Simulation summary

Within PBEsol, tetragonal ordered Ba0.25Sr0.75S (space group No. 123) is found to have a stiffness matrix element C13 of 18.30 GPa, a stiffness matrix element C33 of 116.7 GPa, a stiffness matrix element C44 of 23.33 GPa, a Poisson's ratio from the Hill-averaged bulk and shear moduli of 0.244, a longitudinal sound speed in the polycrystalline material of 4.872 km s⁻¹ and a polycrystalline shear wave velocity of 2.835 km s⁻¹. rhombohedral CdBe4S2Se3 (space group No. 160) was studied in PBEsol, where its stiffness matrix element C13 equals 40.71 GPa, its stiffness matrix element C33 equals 172.2 GPa, its stiffness matrix element C44 equals 35.05 GPa, its Poisson's ratio from the Hill-averaged bulk and shear moduli equals 0.268, its longitudinal sound speed in the polycrystalline material equals 5.587 km s⁻¹ and its polycrystalline shear wave velocity equals 3.146 km s⁻¹. Ba3SSe2 (space group P-3m1) was studied in PBEsol, where its stiffness matrix element C13 equals 31.51 GPa, its stiffness matrix element C33 equals 64.03 GPa, its stiffness matrix element C44 equals 32.73 GPa, its Poisson's ratio from the Hill-averaged bulk and shear moduli equals 0.264, its longitudinal sound speed in the polycrystalline material equals 3.883 km s⁻¹ and its polycrystalline shear wave velocity equals 2.200 km s⁻¹. Within PBEsol, Mg2Cd4SeTe5 (space group P3m1) is found to have a stiffness matrix element C13 of 28.17 GPa, a stiffness matrix element C33 of 65.38 GPa, a stiffness matrix element C44 of 11.61 GPa, a Poisson's ratio from the Hill-averaged bulk and shear moduli of 0.352, a longitudinal sound speed in the polycrystalline material of 3.380 km s⁻¹ and a polycrystalline shear wave velocity of 1.616 km s⁻¹. tetragonal ZrAu (space group No. 129) was studied in PBEsol, where its stiffness matrix element C13 equals 112.8 GPa, its stiffness matrix element C33 equals 216.6 GPa, its stiffness matrix element C44 equals 80.86 GPa, its Poisson's ratio from the Hill-averaged bulk and shear moduli equals 0.308, its longitudinal sound speed in the polycrystalline material equals 4.299 km s⁻¹ and its polycrystalline shear wave velocity equals 2.264 km s⁻¹. Within PBEsol, tetragonal Cs2Li2SeTe (space group No. 99) is found to have a stiffness matrix element C13 of 12.93 GPa, a stiffness matrix element C33 of 28.43 GPa, a stiffness matrix element C44 of 8.49 GPa, a Poisson's ratio from the Hill-averaged bulk and shear moduli of 0.253, a longitudinal sound speed in the polycrystalline material of 2.792 km s⁻¹ and a polycrystalline shear wave velocity of 1.606 km s⁻¹. tetragonal TiAgGa2 (space group No. 123) was studied in HSE06, where its stiffness matrix element C13 equals 82.44 GPa, its stiffness matrix element C33 equals 178.2 GPa, its stiffness matrix element C44 equals 57.64 GPa, its Poisson's ratio from the Hill-averaged bulk and shear moduli equals 0.297, its longitudinal sound speed in the polycrystalline material equals 4.934 km s⁻¹ and its polycrystalline shear wave velocity equals 2.652 km s⁻¹. hexagonal ScTeH (space group No. 187) was studied in HSE06, where its stiffness matrix element C13 equals 44.50 GPa, its stiffness matrix element C33 equals 168.3 GPa, its stiffness matrix element C44 equals 69.14 GPa, its Poisson's ratio from the Hill-averaged bulk and shear moduli equals 0.210, its longitudinal sound speed in the polycrystalline material equals 5.277 km s⁻¹ and its polycrystalline shear wave velocity equals 3.198 km s⁻¹.